{"compound": "monoclinic hafnium oxide", "space_group": "P21/c, no. 14", "system": "pair made of a tungsten substitutional on hafnium and an aluminum substitutional on hafnium, charge -1, spin 1, about C1 symmetry, nucleus: Hf with 7 O at 2.03 to 2.27 Å, 3.3 Å from the atom with the most spin", "method": "HSE06 hybrid DFT", "remark": "hardly checked against measurements for such a metal; the isotropic part lacks core polarization", "isotropic hyperfine coupling constant of ¹⁷⁷Hf [MHz]": 4.80, "¹⁷⁷Hf dipolar HFC A_dip (A∥ = A_iso + 2A_dip) [MHz]": 0.23}
{"compound": "hydroxylated α-Al2O3(0001) surface (15.3 bridging OH nm⁻²)", "system": "reaction O-AlMe(OiPr)* + OH → O-Al(OH)(OiPr)* + Me (ligand's substitution by a radical; following O-H* + AlMe2(OiPr) → O-AlMe(OiPr)* + CH4; the grafted Al is bonded to one O and one OH of the surface), A = 1.37 nm² per surface cell", "method": "r2SCAN+rVV10", "remark": "not checked against measurements", "energy of reaction between isolated reactants and isolated products [eV]": -2.14, "energy of the adsorbed products relative to the separated reactants, before desorption [eV]": -2.42, "energy cost of desorbing the gaseous product from the surface [eV]": 0.28}
{"compound": "Si(001)-(2×1) slab with the remaining surface sites passivated by hydrogen", "system": "band of the bend of GeH bonded to Ge and two Si (2 modes per cell) at the reacting site before the step Br* + H* → HBr(g) (at the two atoms of one dimer (Ge-Br and Ge-H)), in-plane cell area of 2.4 nm²", "method": "DFT (PBEsol)", "ω_harm (intensity-weighted mean) [cm⁻¹]": 535}
{"compound": "aluminum nitride", "system": "pair made of interstitial nitrogen and an yttrium substitutional on aluminum, ground-state structure at each charge state q", "method": "HSE06 hybrid DFT", "remark": "not checked against measurements", "relaxation volume for q = -1, EF at the VBM [Å^3]": 22.2, "V_rel (q = -1, EF = CBM) [Å^3]": 15.2, "∂E^f/∂ε_biax, (001) plane, tensile ε > 0, q = -1, EF = VBM [meV/%]": -724, "strain sensitivity of the defect formation energy under [100] uniaxial tensile stress, signed minimum over orientations (q = -1, Fermi level at VBM) [meV/%]": -259, "upper limit over orientations of the formation energy vs. tensile strain slope, uniaxial stress along [100], charge -1, Fermi energy at the valence band edge [meV/%]": -253}
{"compound": "gallium arsenide", "system": "interstitial tantalum atom, charge +2, spin 3/2, about Td symmetry, nucleus: As with 4 Ga at 2.37 to 2.47 Å, 5.05 Å from the atom with the most spin, mean of 4 alike", "method": "HSE06 hybrid DFT", "remark": "the isotropic part lacks core polarization; in a test radical the isotropic part was over 25% off the all-electron value", "⁷⁵As isotropic hyperfine coupling constant a_iso [MHz]": 11.6, "⁷⁵As anisotropic hyperfine constant b (A∥ = a + 2b) [MHz]": 0.22}
{"compound": "non-crystalline SiO2 with 1 mol of OH per 6 mol of Si (simulation cell Si36O75H6)", "system": "one NO molecule", "method": "transition-state theory on r2SCAN on r2SCAN+rVV10 geometries", "remark": "not checked against measurements; the glass is a bond-switching model; the search can miss sites where the gas takes an electron or reacts; uncertain by an order of magnitude or more; a real film may be far more permeable; in some cells the top is approximate, as no saddle converged, or what the saddle joins is unconfirmed", "log10 of the permeability coefficient in mol/(m·s·Pa) at infinite dilution and 25 °C, median over 5 simulation cells": -28.5, "log10 of the permeability coefficient in mol/(m·s·Pa) at infinite dilution and 200 °C, median over 5 simulation cells": -23.6, "log10 of the permeability coefficient in mol/(m·s·Pa) at infinite dilution and 400 °C, median over 5 simulation cells": -21.0}
{"compound": "baddeleyite (zirconia)", "system": "vanadium substitutional on zirconium, charge -1, spin 1, about C1 symmetry, nucleus: O with 3 Zr at 2.13 to 2.21 Å and 1 V at 2.33 Å, 2.33 Å from the atom with the most spin", "method": "r2SCAN on HSE06 geometries", "remark": "in a test radical the isotropic part was over 25% off the all-electron value", "a_iso(¹⁷O) [MHz]": 0.80, "¹⁷O dipolar hyperfine coupling T (A∥ = a_iso + 2T) [MHz]": 0.98}
{"compound": "rutile tin dioxide", "system": "copper substitutional on tin, total magnetic moment 4 μB for q = +1 and 3 μB for q = 0, metastable configuration at q = 0", "method": "HSE06 hybrid DFT", "remark": "the spin is unsure", "configuration coordinate displacement ΔQ for the +1/0 transition [amu^½ Å]": 3.03, "maximum atomic displacement between charge states +1 and 0 [angstrom]": 0.18}